According to r²SCAN+rVV10, a Sb substitutional on Te in Mg<sub>2</sub>AgAlTe<sub>4</sub> (space group I-42m, no. 121) (1 out of 20) has a total spin moment per cell of 1 μB and a largest atomic spin magnetic moment of 0.260 μB.
According to r²SCAN+D4, a Ga substitutional on Cu in Na<sub>3</sub>Cu<sub>2</sub>SbO<sub>6</sub> (space group C2/m, no. 12) (1 out of 6) (remark: not the ground state) has a total spin moment per cell of 4 μB and a largest atomic spin magnetic moment of 0.591 μB.
At the r²SCAN+rVV10 level, a W substitutional on vanadium in NiVO<sub>4</sub> (space group Imma, no. 74) (1 out of 6) shows a total spin moment per cell of 7 μB and a largest atomic spin magnetic moment of 1.168 μB.
According to TM, Pt substituting for Ag in AgIF6 (space group Fm-3m) (1 in 4) (remark: doubtful) has a total spin moment per cell of 0.340 μB and a largest atomic spin magnetic moment of 0.055 μB.
According to AM05, a neutral Ga vacancy (site 2 of 2) in CsGaSe2 (space group C2) (32-atom cell) has a total spin moment per cell of 1 μB and a largest atomic spin magnetic moment of 0.253 μB.
According to HSE06+D3(BJ), an Ag substitutional on vanadium in 1T-VSe<sub>2</sub> (space group P-3m1, no. 164) (1 out of 9) has a total spin moment per cell of 8.356 μB and a largest atomic spin magnetic moment of 1.989 μB.
According to PBEsol, Sn substituting for Al (site 4 of 4) in InAl2PAs2 (space group P3m1) (1 in 16) (remark: doubtful: the moment doesn't fit the electron count, so bands are partly filled on this k-mesh) has a total spin moment per cell of 0.556 μB and a largest atomic spin magnetic moment of 0.072 μB.
According to mBEEF, a neutral P vacancy (site 1 of 6) in Ga3Al5P6As2 (space group Pm) (32-atom cell) has a total spin moment per cell of 1 μB and a largest atomic spin magnetic moment of 0.139 μB.
According to PBEsol, a Co substitutional on Ni (site 2 of 2) in MgNi<sub>4</sub>O<sub>8</sub> (space group R-3m, no. 166) (1 out of 8) (remark: doubtful: the moment doesn't fit the electron count, so bands are partly filled on this k-mesh) has a total spin moment per cell of 2.668 μB and a largest atomic spin magnetic moment of 1.518 μB.
At the HLE16 level, a S substitutional on O (site 2 of 4) in FeNbO<sub>4</sub> (space group C2/m, no. 12) (1 out of 24) (remark: not the ground state) shows a total spin moment per cell of 29.99 μB and a largest atomic spin magnetic moment of 4.025 μB.
At the optPBE-vdW level, a Co substitutional on vanadium (site 1 of 3) in V<sub>5</sub>S<sub>8</sub> (space group C2/m, no. 12) (1 out of 10) (remark: doubtful: the moment doesn't fit the electron count, so bands are partly filled on this k-mesh) shows a total spin moment per cell of 8.833 μB and a largest atomic spin magnetic moment of 1.607 μB.
According to PBEsol, a neutral vacant Al site (site 2 of 2) in GaAl<sub>2</sub>N<sub>3</sub> (space group P31m, no. 157) (36 atoms per supercell) (remark: doubtful: two programs disagree under PBEsol) has a total spin moment per cell of 3 μB.
At the r2SCAN level, a Cu substitutional on Cd (site 2 of 2) in Cd<sub>2</sub>B<sub>2</sub>O<sub>5</sub> (space group P-1, no. 2) (1 out of 8) shows a total spin moment per cell of 1 μB and a largest atomic spin magnetic moment of 0.725 μB.
According to r2SCAN, a Cu substitutional on Zn in ordered Mg<sub>0.75</sub>Zn<sub>0.25</sub>O (space group C2/c, no. 15) (1 out of 4) has a total spin moment per cell of 1 μB and a largest atomic spin magnetic moment of 0.692 μB.
According to LDA, a Bi substitutional on Zn (site 3 of 5) in Cd<sub>3</sub>Zn<sub>5</sub>S<sub>5</sub>Se<sub>3</sub> (space group Pm, no. 6) (1 out of 10) (remark: doubtful: the moment doesn't fit the electron count, so bands are partly filled on this k-mesh) has a total spin moment per cell of 0.704 μB and a largest atomic spin magnetic moment of 0.481 μB.
According to mTASK, a Sb substitutional on Te (4-fold site) in Cs<sub>2</sub>Te<sub>3</sub> (space group Immm, no. 71) (1 out of 21) has a total spin moment per cell of 1 μB and a largest atomic spin magnetic moment of 0.281 μB.
At the r²SCAN+rVV10 level, a S substitutional on O in Ni<sub>2</sub>SiO<sub>4</sub> (space group Fd-3m, no. 227) (1 out of 16) shows a total spin moment per cell of 16 μB and a largest atomic spin magnetic moment of 1.697 μB.
At the PBEsol level, a neutral Ti-on-Mg antisite defect in MgAg<sub>2</sub>TiSe<sub>4</sub> (space group I-4, no. 82) (32 atoms per supercell) (remark: doubtful: the moment doesn't fit the electron count, so bands are partly filled on this k-mesh) shows a total spin moment per cell of 1.788 μB and a largest atomic spin magnetic moment of 0.858 μB.
At the HSE03 level, a Bi substitutional on Sn in ScFe<sub>2</sub>SnO<sub>6</sub> (space group R3, no. 146) (1 out of 4) (remark: doubtful: the cells may be in different spin or electronic states, so their differences needn't come from the stated change) shows a total spin moment per cell of 3 μB.
According to LDA, a Co substitutional on Zr in cubic BaZrO<sub>3</sub> (1 out of 8) (remark: doubtful) has a total spin moment per cell of 1 μB and a largest atomic spin magnetic moment of 0.736 μB.
According to BEEF-vdW, an I substitutional on S (site 1 of 3) in ordered HfS<sub>0.6</sub>Se<sub>1.4</sub> (space group P3m1, no. 156) (1 out of 9) (remark: doubtful) has a total spin moment per cell of 0.471 μB and a largest atomic spin magnetic moment of 0.090 μB.
At the GAM level, a Ni substitutional on Rh in a sheet of RhAlCl<sub>6</sub> (1 out of 4) shows a total spin moment per cell of 1 μB and a largest atomic spin magnetic moment of 0.995 μB.
At the r2SCAN level, a Cr substitutional on Zn in kesterite-type Cu<sub>2</sub>ZnSnS<sub>4</sub> (1 out of 4) shows a total spin moment per cell of 4 μB and a largest atomic spin magnetic moment of 3.510 μB.
At the MS-B86bl level, an As substitutional on O (5-fold site) in BaAl<sub>2</sub>O<sub>4</sub> (space group P6<sub>3</sub>22, no. 182) (doped with 12.5% arsenic) shows a total spin moment per cell of 1 μB and a largest atomic spin magnetic moment of 0.362 μB.
According to PBEsol, N substituting for O (site 1 of 2) in Na3Ca2TaO6 (space group Fddd) (1 in 12) has a total spin moment per cell of 1 μB and a largest atomic spin magnetic moment of 0.630 μB.
According to mTASK, a Mg substitutional on Li in LiO (space group C2/m, no. 12) (1 out of 24) has a total spin moment per cell of 1 μB and a largest atomic spin magnetic moment of 0.481 μB.
According to r2SCAN, a Sc substitutional on Zr (site 1 of 2) in ordered Hf<sub>0.2</sub>Zr<sub>0.8</sub>Co (space group P4/mmm, no. 123) (1 out of 16) (remark: doubtful) has a total spin moment per cell of 18.69 μB and a largest atomic spin magnetic moment of 1.469 μB.
At the r²SCAN+D3(BJ)-ATM level, a Ca substitutional on Lu in LuF<sub>3</sub> (space group Pm-3m, no. 221) (1 out of 8) shows a total spin moment per cell of 0.979 μB and a largest atomic spin magnetic moment of 0.129 μB.
At the rVV10 level, a Ru substitutional on Si in CdI2-type SiS<sub>2</sub> (space group P-3m1, no. 164) (1 out of 9) shows a total spin moment per cell of 1.925 μB and a largest atomic spin magnetic moment of 0.937 μB.
According to PBEsol, a neutral Al vacancy in AlBN2 (space group P-4m2) (32-atom cell) (remark: doubtful) has a total spin moment per cell of 0.188 μB and a largest atomic spin magnetic moment of 0.042 μB.
At the r2SCAN level, an In substitutional on Ti (site 1 of 2) in La<sub>2</sub>Ti<sub>2</sub>SiO<sub>9</sub> (space group C2/m, no. 12) (1 out of 4) (remark: doubtful) shows a total spin moment per cell of 1 μB.
According to LDA, a neutral vacant Cr site in Ta<sub>2</sub>CrB<sub>6</sub> (space group P6/mmm, no. 191) (36 atoms per supercell) (remark: doubtful) has a total spin moment per cell of 0.190 μB and a largest atomic spin magnetic moment of 0.067 μB.